DFT results

Ta5NbMo6 [Immm] was studied in r²SCAN, where its formation energy equals -0.2 eV/atom.
Within PET-OMat-S (machine-learned potential), Ta$_{2}$Mo$_{3}$CrN$_{6}$ [C2/m, no. 12] is found to have a formation energy of -0.6 eV/atom.
Within rVV10, a two-dimensional structure of CoSeBr [Pmmn, no. 59] (1 layer) is found to have a formation energy of -0.4 eV/atom.
Co$_{2}$Pt$_{3}$Ni$_{4}$ [C2/m, no. 12] was studied in LDA (remark: doubtful: it includes the strain energy of another functional's geometry), where its formation energy equals 0.0 eV/atom.
Sr$_{5}$Pt$_{2}$Sn [I4/mcm, no. 140] was studied in r²SCAN, where its formation energy equals -0.8 eV/atom.
Within GGA-PBEsol, CsRb$_{3}$Cu$_{2}$As$_{2}$ [Pm, no. 6] is found to have a formation energy of -0.3 eV/atom.
AgAuSn$_{2}$Sb$_{2}$ [Pca2$_{1}$, no. 29] was studied in GGA-PBEsol, where its formation energy equals 0.0 eV/atom.
RuOs$_{2}$Pd$_{4}$ [C2/m, no. 12] was studied in r2SCAN+SOC (remark: doubtful: it includes the strain energy of another functional's geometry), where its formation energy equals 0.2 eV/atom.
Within r²SCAN, a two-dimensional structure of Nb$_{2}$WS$_{4}$Se$_{2}$ [Cm, no. 8] (1 layer) (remark: doubtful: it includes the strain energy of another functional's geometry) is found to have a formation energy of -1.0 eV/atom.
FrLuSe$_{2}$ [R-3m, no. 166] was studied in r2SCAN+rVV10, where its formation energy equals -1.9 eV/atom.
Within LDA, Ni2In-type Zr$_{2}$Al is found to have a formation energy of -0.4 eV/atom.
Within r2SCAN+rVV10, CoNi$_{2}$ [C2/c, no. 15] (remark: doubtful: it includes the strain energy of another functional's geometry) is found to have a formation energy of 0.0 eV/atom.